Computed values

crystal	system	method	remark	result
ErBi on InGaP2(001)	-	r2SCAN	-	areal energy density of the interface -0.08 J m-2
Pm-3m HoTl(110) on P42/mnm TiO2(110)	-	r²SCAN+rVV10 with HSE06 band edges	this method failed a lab check: a barrier's change between two metals on one substrate; 4f levels left out	Schottky barrier height for electrons 0.40 eV; Schottky barrier height for holes 2.98 eV
Cr(110)/BaWO4(101) interface	-	r²SCAN+rVV10	-	interfacial distance 1.44 Å
CuPd(110)/La2O3(0001) interface	-	r²SCAN+rVV10	this method failed a lab check: a work of adhesion's change between two substrates	ideal work of separation (W_sep) 1.24 J m-2; work of adhesion (capped at twice the metal surface energy) 1.24 J m-2; contact angle θ 111 °
BiMg/HfO2	-	r²SCAN with HSE06 band edges	a learned potential made the glass; doubtful	Schottky barrier height for holes 4.465 eV
interface between LaGe and BAs(001)	-	r2SCAN	-	areal energy density of the interface -0.24 J m-2
rhombohedral CuInO2(01-12) with a hexagonal NbSe2(0001) overlayer	-	r²SCAN+rVV10	this method failed a lab check: work of separation	separation work 0.73 J m-2
monolayer WTeS stacked on monolayer PdSe2	-	r²SCAN+rVV10	-	binding energy Eb 15.96 meV/Å²; interlayer distance 3.244 Å; interfacial dipole shift 0.024 eV
cubic TaN(100) with a cubic LaSn3(100) overlayer	-	r²SCAN+rVV10	-	separation work 1.50 J m-2; shortest film–substrate distance 2.57 Å; ΔΦ (LaSn3 relative to TaN) 0.10 eV
Os(0001)/β-gallia-type Ga2O3(100) interface	-	r²SCAN+rVV10	-	interfacial distance 2.17 Å
In0.75Al0.25As0.375Sb0.625/In0.6875Al0.3125As0.1875Sb0.8125 interface grown on InAs0.3125Sb0.6875(001)	-	HSE06 + SOC	-	electron barrier from In0.75Al0.25As0.375Sb0.625 into In0.6875Al0.3125As0.1875Sb0.8125 0.184 eV; hole barrier from In0.75Al0.25As0.375Sb0.625 into In0.6875Al0.3125As0.1875Sb0.8125 -0.021 eV; calculated bandgap of In0.75Al0.25As0.375Sb0.625 0.279 eV; calculated bandgap of In0.6875Al0.3125As0.1875Sb0.8125 0.443 eV
largely disordered Pb/HfO2, with 7 interfacial O atoms per nm²	-	r2SCAN	a learned potential made the glass; this method failed its lab check	metal gate effective work function 4.794 eV
tetragonal TiAl3(001)/orthorhombic Bi2TeO6(010) interface	-	r²SCAN+rVV10 with HSE06 band edges	this method failed a lab check: a barrier's change between two metals on one substrate	Schottky barrier height for electrons 0.86 eV; Schottky barrier height for holes 2.10 eV
TiN(001)/Sr-terminated SrHfO3(101) interface	-	r²SCAN+rVV10	this method failed a lab check: a work of adhesion's change between two substrates	ideal work of separation (W_sep) 1.03 J m-2; work of adhesion (capped at twice the metal surface energy) 1.03 J m-2; contact angle θ 115 °
Pt(001)/LiTaO3(11−20) interface	-	r²SCAN+rVV10	-	interfacial distance 1.63 Å
Ag(001)/LiYF4(112) interface	-	r²SCAN+rVV10	-	interfacial distance 2.28 Å
interface between TiSi and Si(111), with La segregated at the interface	-	r²SCAN with HSE06 band edges	this method failed its lab check	Schottky barrier height for electrons 0.41 eV; Schottky barrier height for holes 0.71 eV
orthorhombic Cu3Sn(100)/B3 AlSb(110) interface	-	r²SCAN+rVV10 with HSE06 band edges	this method failed a lab check: a barrier's change between two metals on one substrate	Schottky barrier height for electrons 0.87 eV; Schottky barrier height for holes 0.68 eV
interface between LaPt2 and AlN(0001)	-	r²SCAN with HSE06 band edges	this method failed its lab check	Schottky barrier height for electrons 2.52 eV; Schottky barrier height for holes 3.09 eV
ML GaS supported on ZrTe2	-	r²SCAN+rVV10	-	rigid work of separation 0.218 J m-2; interlayer distance 3.583 Å; work function Φ of the contact 5.030 eV; shift of the vacuum level caused by the 2D overlayer -0.087 eV
cubic AlP(110) with a cubic La(100) overlayer	-	r²SCAN+rVV10	-	shortest film–substrate distance 2.91 Å; interface dipole (ID) -1.85 eV
As_Si at the HfSi2(010)/Si(001) interface	1.69 x 10^14 cm^-2	r2SCAN	an idealized interface; this method failed its lab check	change in n-type Schottky barrier height (doped − undoped) -0.05 eV
interface between RuGa and c-BN(001)	-	r²SCAN with HSE06 band edges	this method failed its lab check	Schottky barrier height for electrons 3.54 eV; Schottky barrier height for holes 2.24 eV
Cu_i at the In0.25Ga0.75As/GaAs(001) heterointerface	1.56 x 10^14 cm^-2	r2SCAN	-	interstitial energy in the GaAs interior with respect to the main interface site 0.13 eV; ΔE (interface interstitial minus main interface site) 0.00 eV; interstitial energy in the In0.25Ga0.75As interior with respect to the main interface site -0.11 eV
Si(110)/SiO2 interface with interstitial H, abrupt model	1.59 x 10^14 cm^-2	r2SCAN	another sort of site lies lower; a nearly equal site gives another shift; includes band bending; an idealized interface; this method failed its lab check	electron potential energy step due to the dopant, SiO2 side minus Si side -0.37 eV
CuZn(110)/BeAl2O4(101) interface	-	r²SCAN+rVV10 with HSE06 band edges	-	Schottky barrier height for electrons 4.46 eV
Rh(111) on SiO2(110) (rutile structure)	-	r²SCAN+rVV10 with HSE06 band edges	-	Schottky barrier height for electrons 3.64 eV
BiScO3/Sr0.5Pb0.5Hf0.5Ti0.5O3 interface grown on Sr0.5Pb0.5Hf0.5Ti0.5O3(001)	-	a dielectric-dependent hybrid + SOC	-	hole barrier from BiScO3 into Sr0.5Pb0.5Hf0.5Ti0.5O3 -0.023 eV; calculated bandgap of BiScO3 3.503 eV; calculated bandgap of Sr0.5Pb0.5Hf0.5Ti0.5O3 3.413 eV
substitutional Se on Ge or Si sites at the Si0.75Ge0.25/Si(110) interface	1.19 x 10^14 cm^-2	HSE06	the alloy is an ordered stand-in	energy with respect to the main interfacial site when replacing Si in the silicon interior 0.06 eV; impurity energy on the Ge sublattice in the first atomic plane of Si0.75Ge0.25, referenced to the principal interfacial site 0.00 eV; E(Ge site, 2nd Si0.75Ge0.25 atomic layer) − E(main interface site) 0.00 eV; E_rel (Ge site, Si0.75Ge0.25 interior, main interface site = 0) -0.02 eV
I4/mmm Pt2Si(101) on I-42d SiO2(001)	-	r²SCAN+rVV10 with HSE06 band edges	this method failed a lab check: a barrier's change between two metals on one substrate	Schottky barrier height for electrons 3.72 eV; Schottky barrier height for holes 4.10 eV
hexagonal Sr(0001)/monoclinic HfSe3(001) interface	-	r²SCAN+rVV10 with HSE06 band edges	this method failed a lab check: a barrier's change between two metals on one substrate	Schottky barrier height for electrons 0.10 eV; Schottky barrier height for holes 0.72 eV
P63/mmc LaSeF(10-10) on R-3m KNdS2(10-14)	-	r²SCAN+rVV10 with HSE06 band edges	4f levels left out	hole barrier from LaSeF into KNdS2 0.32 eV; electron barrier from KNdS2 into LaSeF -0.31 eV